First-principles data

[DD-PBE0 on HSE06 geometries] AlN, Ge atom occupying an Al lattice site (Ge(Al)), charge 0, spin 1/2, about Cs symmetry, nucleus: Ge with 4 N at 1.97 to 2.00 Å, part of the defect and with the most spin (remark: this charge is never the stable one): ⁷³Ge NQCC (eQV_zz/h) = 17.1 MHz, Voronoi spin population of the atom = 0.272 electrons
[DD-PBE0 on HSE06 geometries] rutile GeO2, Ge-site vacancy (V(Ge)), charge -3, spin 1/2, about C1 symmetry, nucleus: Ge with 6 O at 1.74 to 1.97 Å, 1.91 Å from the atom with the most spin: ⁷³Ge NQCC (eQV_zz/h) = 36.5 MHz, Voronoi spin population of the atom = -0.008 electrons
[hybrid DFT (HSE06)] alpha-quartz SiO2 in No. 154, Ge–Ge complex (Ge(Si)–Ge(Si)), charge -1, spin 1/2, about C1 symmetry, nucleus: Ge with 4 O at 1.79 to 1.92 Å, part of the defect and with the most spin (remark: this charge is never the stable one; the sign means little, as η is near 1): ⁷³Ge NQCC (eQV_zz/h) = -31.8 MHz, EFG asymmetry parameter η = 0.98
[DD-PBE0 on HSE06 geometries] zircon-type HfSiO4, Ge atom occupying a Hf lattice site (Ge(Hf)), charge -1, spin 1/2, about C2v symmetry, nucleus: Ge with 6 O at 2.07 to 2.20 Å, part of the defect and with the most spin (remark: this charge is never the stable one; the sign means little, as η is near 1): ⁷³Ge NQCC (eQV_zz/h) = -6.44 MHz
[DD-PBE0 on HSE06 geometries] GaN, Ge atom occupying a N lattice site (Ge(N)), charge +2, spin 3/2, about C3v symmetry, nucleus: Ge with 4 Ga at 2.39 to 2.41 Å, part of the defect and with the most spin: ⁷³Ge NQCC (eQV_zz/h) = 0.98 MHz, Voronoi spin population of the atom = 1.258 electrons